Au₅Bi₂Ga₂ (P1̄, triclinic) by r2SCAN => density of states at the Fermi energy 0.36 per eV per atom